DFT results

We ran GGA-PBEsol on NiHf2AsP(10-10) in P6_3/mmc (13.0 Å film) and found that its work function is 3.92 eV. When Pt2MnZr(100) in I-4m2 (3.9 Å film) is calculated with vdW-DF-C09, the work function is 3.03 eV. When NiSc2Mg(110) in P4/mmm (9.0 Å film) is calculated with r2SCAN+rVV10, the work function is 3.47 eV. We ran r²SCAN on rocksalt neptunium antimonide(001) (12.2 Å film) and found that its work function is 3.93 eV. When Pd2Te(001) in I4/mmm (12.3 Å film) is calculated with HSE, the work function is 4.45 eV. When PdIr5(10-10) in P-3m1 (4.7 Å film) is calculated with GGA-PBEsol, the work function is 5.39 eV. When Al2AgNi(110) in P4/mmm (12.3 Å film) is calculated with GGA-PBEsol, the work function is 4.64 eV. When 9R lithium(0001) (7.4 Å film) is calculated with GGA-PBEsol, the work function is 3.44 eV. Experiment gives Li (Im-3m) a work function of 2.87 eV. When Pd2Nb3(101) in I4/mmm (8.3 Å film) is calculated with r²SCAN, the work function is 4.20 eV. When WHfO4(100) in Cmmm (6.8 Å film) is calculated with GGA-PBEsol, the work function is 4.41 eV. When Nb2Ti5(001) in C2/c (13.4 Å film) is calculated with HSE, the work function is 3.44 eV. When a (100) film of MgY4In3 (about 10 Å thick ({110} on the underlying cubic axes)) is calculated with GGA-PBEsol, the work function is 3.69 eV. When HfScGe4(010) in Amm2 (11.4 Å film) is calculated with r²SCAN, the work function is 4.44 eV. We ran HSE on Ga2PtMgSr(100) in Imm2 (8.7 Å film) and found that its work function is 3.59 eV. We ran r²SCAN on the (11-20) surface of YHf2N3 in P-3m1 (4.9 Å film) and found that its work function is 3.18 eV. When PdCoTi2(110) in P4/mmm (9.9 Å film) is calculated with r²SCAN (remark: doubtful), the work function is 4.01 eV.